First-principles data

compound; symmetry; case; theory; remark; result
Ba₂YPd₃Sb₄; C222; -; HSE06; -; density of states within about 0.4 eV of the Fermi level 0.308 states/eV per atom
Co8Pd; I4/mmm; -; PBEsol; -; "density of states within about 0.4 eV of the Fermi level 1.080 states/eV per atom; spin polarisation near the Fermi level -62.11 %; largest spin moment on one atom 1.723 μB"
YHf5In8; Cm; middle pair; r2SCAN; -; density of states within about 0.4 eV of the Fermi level 0.642 states/eV per atom
Ga₂Al₂N₃As; P1; V_Ga⁰ (site 3 of 4), 32-atom cell; HISS; -; density of states within about 0.4 eV of the Fermi level 0.102 states/eV per atom
MgScPt; P31m; -; LDA; -; density of states within about 0.4 eV of the Fermi level 0.787 states/eV per atom
TaWSSe₃; P3m1; Bi_W (next to 6 Se), 1 in 6; rVV10; -; density of states within about 0.4 eV of the Fermi level 0.467 states/eV per atom
Na2MoCl4F2; C2/m; -; PBEsol; -; "density of states within about 0.4 eV of the Fermi level 0.350 states/eV per atom; spin polarisation near the Fermi level 99.39 %; largest spin moment on one atom 1.596 μB"
Ti8Sn; I4/mmm; neutral Ti vacancy (next to 1 Sn and 11 Ti), 27-atom cell; PBEsol; -; density of states within about 0.4 eV of the Fermi level 1.351 states/eV per atom
ZrNi3Ge2; P63/mmc; Ti substituting for Zr, 1 in 6; BLYP; -; density of states within about 0.4 eV of the Fermi level 0.665 states/eV per atom
Ta₂VCo₃; P6₃/mmc; -; r2SCAN; -; density of states within about 0.4 eV of the Fermi level 1.085 states/eV per atom
Pd₂InO₄; C2/c; Zn_In, 1 in 4; HSEsol; -; density of states within about 0.4 eV of the Fermi level 0.209 states/eV per atom
W₅AlN₆; P3m1; W_Al⁰, 48-atom cell; r2SCAN; -; density of states within about 0.4 eV of the Fermi level 0.493 states/eV per atom
Hf₃Ta₃NbC₇; P1; -; PBEsol; doubtful: it relaxed to a cell whose proportions differ from the given one's by over 8%; density of states within about 0.4 eV of the Fermi level 0.274 states/eV per atom
VFe₄Al₃; P4/mmm; Sn_Al (site 2 of 2), 1 in 12; optB86b-vdW; -; "density of states within about 0.4 eV of the Fermi level 0.798 states/eV per atom; largest spin moment on one atom 0.647 μB"
HfZr₁₉Ga₁₂O₄; Amm2; -; HSE06; -; density of states within about 0.4 eV of the Fermi level 0.422 states/eV per atom
Mg3AgIn; Pm-3m; neutral Mg vacancy (14-fold site), 30-atom cell; HSEsol; -; density of states within about 0.4 eV of the Fermi level 0.296 states/eV per atom
Mg₅Ag₆Al; C2/m; Ga_Mg (site 3 of 3), 1 in 10; r2SCAN; -; density of states within about 0.4 eV of the Fermi level 0.253 states/eV per atom
MoNi14Ge; P4/mmm; Cu substituting for Ni (site 4 of 5), 1 in 28; r2SCAN; -; "density of states within about 0.4 eV of the Fermi level 0.953 states/eV per atom; net spin moment of the cell 11.44 μB; largest spin moment on one atom 0.920 μB"
Pd7Au; Fm-3m; Pt substituting for Pd (next to 2 Au and 10 Pd), 1 in 28; HSE06; -; density of states within about 0.4 eV of the Fermi level 1.131 states/eV per atom
Pb₃Sn₂HgTe₆; Pm; P_Te (next to 5 Pb and 1 Sn), 1 in 12; r2SCAN+SOC; doubtful: the cells may differ in a second way, such as a distortion that only some of them made, so their differences needn't come from the stated change; density of states within about 0.4 eV of the Fermi level 0.297 states/eV per atom
Ag₅ZnSb; P4/mmm; -; PBEsol; -; density of states within about 0.4 eV of the Fermi level 0.339 states/eV per atom
Ti2CN; P-1; O substituting for C (site 1 of 2), 1 in 6; LDA; -; density of states within about 0.4 eV of the Fermi level 0.362 states/eV per atom
Sc₂Mn₃Al; R-3m; Mg_Sc, 1 in 8; r2SCAN; -; density of states within about 0.4 eV of the Fermi level 0.843 states/eV per atom
Hf₄IrCo₃; R-3m; -; BEEF-vdW; -; "density of states within about 0.4 eV of the Fermi level 0.784 states/eV per atom; spin polarisation near the Fermi level 6.70 %; largest spin moment on one atom 1.226 μB"
CuCo₂Sn₂; Pmma; Al_Sn (6-fold site), 12.5% Al; PBEsol; -; "density of states within about 0.4 eV of the Fermi level 0.723 states/eV per atom; spin polarisation near the Fermi level -11.73 %; net spin moment of the cell 2.419 μB; largest spin moment on one atom 0.411 μB"
Sc₄IrPt₂Zn; R-3m; V_Zn⁰, 32-atom cell; r2SCAN; -; density of states within about 0.4 eV of the Fermi level 0.484 states/eV per atom
MnAl₂; Fddd; Si_Al, 6.25% Si; r2SCAN; doubtful: the cells may differ in a second way, such as a distortion that only some of them made, so their differences needn't come from the stated change; "density of states within about 0.4 eV of the Fermi level 0.469 states/eV per atom; spin polarisation near the Fermi level -36.77 %; net spin moment of the cell 17.88 μB; largest spin moment on one atom 2.562 μB"
MgRhPdZn; F-43m; Cd substituting for Mg, 1 in 8; rev-vdW-DF2; -; density of states within about 0.4 eV of the Fermi level 0.307 states/eV per atom
Fe3Al; I4/mmm; Ga substituting for Al, 1 in 8; BEEF-vdW; -; "density of states within about 0.4 eV of the Fermi level 0.925 states/eV per atom; spin polarisation near the Fermi level -37.31 %; net spin moment of the cell 46.93 μB; largest spin moment on one atom 2.358 μB"
ZrCoPt₂; P4/mmm; Cu_Pt, 1 in 16; PBEsol; -; "density of states within about 0.4 eV of the Fermi level 0.621 states/eV per atom; spin polarisation near the Fermi level -49.87 %; net spin moment of the cell 5.505 μB; largest spin moment on one atom 0.765 μB"
UOTe (uranium oxide telluride); P4/nmm; S_O, 1 in 8; HSE06; -; "density of states within about 0.4 eV of the Fermi level 0.063 states/eV per atom; spin polarisation near the Fermi level 36.12 %; net spin moment of the cell 16.05 μB; largest spin moment on one atom 1.694 μB"
FePtPd₂; P4/mmm; V_Pt⁰, 32-atom cell; PBEsol; -; "density of states within about 0.4 eV of the Fermi level 1.007 states/eV per atom; spin polarisation near the Fermi level -43.93 %; net spin moment of the cell 34.09 μB; largest spin moment on one atom 3.317 μB"